DFT results

We ran DFT-r2SCAN on an In atom (neighbours O at 2.08, 2.16, 2.17 and 2.20 Å; nearest metal In at 2.93 Å; 2.22 Å from the defect) with the most spin in its sphere at an O vacancy (charge +1; the missing O was bonded to 1 In and 2 Zn; nearest metals Zn at 2.0 Å, In at 2.2 Å, Zn at 2.9 Å, Ga at 3.1 Å and Ga at 3.3 Å) in InGaZnO4 in a low-density amorphous state at 5.24 g/cm³ (remark: a learned potential made the glass; it may ionize in a larger cell; this form is never the stable one in HSE06) and found that its net s spin on the atom (in its PAW sphere) is 0.110 electrons, its net p spin on the atom (in its PAW sphere) is 0.040 electrons and its net d spin on the atom (in its PAW sphere) is 0.004 electrons.
When an In atom (neighbours O at 2.04, 2.19, 2.20 and 2.26 Å; nearest metal Ga at 3.02 Å; 2.04 Å from the defect) at an O vacancy (charge +1; the missing O was bonded to 2 In and 1 Ga; nearest metals Ga at 1.8 Å, In at 2.0 Å, In at 2.9 Å, In at 3.3 Å and Zn at 3.3 Å) in amorphous In-Ga-Zn-O (In:Ga:Zn = 3:1:1) is calculated with DFT-r2SCAN (remark: a learned potential made the glass; this form is never the stable one in HSE06), the net s spin on the atom (in its PAW sphere) is 0.065 electrons, the net p spin on the atom (in its PAW sphere) is 0.044 electrons and the net d spin on the atom (in its PAW sphere) is 0.011 electrons.
We ran DFT-r2SCAN on a Zn atom (neighbours O at 2.03, 2.06, 2.08, 2.14 and 2.48 Å; nearest metal Zn at 2.93 Å; 2.38 Å from the defect) at interstitial H (charge 0; as H on metal; nearest metals Zn at 1.8 Å, Zn at 2.4 Å, Zn at 2.4 Å, Zn at 2.7 Å and Zn at 3.1 Å) in amorphous In-Ga-Zn-O (In:Ga:Zn = 1:1:2) (remark: a learned potential made the glass; this form is never the stable one in HSE06) and found that its net s spin on the atom (in its PAW sphere) is -0.003 electrons, its net p spin on the atom (in its PAW sphere) is -0.001 electrons and its net d spin on the atom (in its PAW sphere) is 0.005 electrons.
We ran LAK on r²SCAN geometries on an O atom (neighbours Ga at 1.83 Å (which has 4 O), Ga at 1.90 Å (4 O), In at 2.16 Å (5 O); 2.46 Å from the defect) at an O vacancy (charge +1; the missing O was bonded to 1 In and 2 Ga; nearest metals Ga at 2.1 Å, In at 2.1 Å, Ga at 2.6 Å, Ga at 2.9 Å and Ga at 3.4 Å) in amorphous oxide of In and Ga in the atomic ratio 1:5 (remark: a learned potential made the glass; it may ionize in a larger cell; this form is never the stable one in HSE06) and found that its net s spin on the atom (in its PAW sphere) is 0.015 electrons and its net p spin on the atom (in its PAW sphere) is 0.045 electrons.